First-principles data

Q: What does r2SCAN meta-GGA give for Al3 Fe4 Ga1 [No. 47] (remark: metallic, and in good metals electrons carry most of the heat)?
A: The bulk over shear modulus is 1.74, the longitudinal sound speed is 6.40 km/s, the transverse sound speed is 3.65 km/s, the mean sound speed is 4.06 km/s, the Debye temperature is 517 K and the minimum lattice thermal conductivity is 1.4 W/(m K).

Q: What does r²SCAN+rVV10 give for Pd3 Te8 [No. 148] (remark: metallic, and in good metals electrons carry most of the heat)?
A: The bulk over shear modulus is 2.26, the longitudinal sound speed is 3.73 km/s, the transverse sound speed is 1.97 km/s, the mean sound speed is 2.20 km/s, the Debye temperature is 224 K and the minimum lattice thermal conductivity is 0.50 W/(m K).

Task: estimate the r2SCAN meta-GGA result for Ag1 Mn1 S4 Ti1 [No. 74] (remark: metallic, and in good metals electrons carry most of the heat).
Answer: bulk over shear modulus 4.05, longitudinal sound speed 5.05 km/s, transverse sound speed 2.18 km/s, mean sound speed 2.46 km/s, Debye temperature 272 K and minimum lattice thermal conductivity 0.72 W/(m K)

Task: estimate the r2SCAN meta-GGA result for Mo5 W2 [No. 12] (remark: metallic, and in good metals electrons carry most of the heat).
Answer: bulk over shear modulus 2.09, longitudinal sound speed 6.05 km/s, transverse sound speed 3.27 km/s, mean sound speed 3.65 km/s, Debye temperature 434 K and minimum lattice thermal conductivity 1.1 W/(m K)

Q: What does r2SCAN meta-GGA give for Y2RhPtIn4 [Amm2] (remark: metallic, and in good metals electrons carry most of the heat)?
A: The bulk over shear modulus is 2.66, the longitudinal sound speed is 4.07 km/s, the transverse sound speed is 2.04 km/s, the mean sound speed is 2.29 km/s, the Debye temperature is 244 K and the minimum lattice thermal conductivity is 0.58 W/(m K).

Task: estimate the r²SCAN+rVV10 result for BaCuAgSb2 [P4/nmm] (remark: metallic, and in good metals electrons carry most of the heat).
Answer: bulk over shear modulus 2.24, longitudinal sound speed 3.71 km/s, transverse sound speed 1.96 km/s, mean sound speed 2.19 km/s, Debye temperature 224 K and minimum lattice thermal conductivity 0.50 W/(m K)

Task: estimate the r2SCAN meta-GGA result for Ba1 F3 [No. 11].
Answer: bulk over shear modulus 2.30, longitudinal sound speed 3.87 km/s, transverse sound speed 2.03 km/s, mean sound speed 2.27 km/s, Debye temperature 271 K and minimum lattice thermal conductivity 0.71 W/(m K)

Q: What does r²SCAN+rVV10 give for Ag1 Cu1 Si1 Te4 Zn1 [No. 82]?
A: The bulk over shear modulus is 2.57, the longitudinal sound speed is 3.79 km/s, the transverse sound speed is 1.92 km/s, the mean sound speed is 2.15 km/s, the Debye temperature is 211 K and the minimum lattice thermal conductivity is 0.46 W/(m K).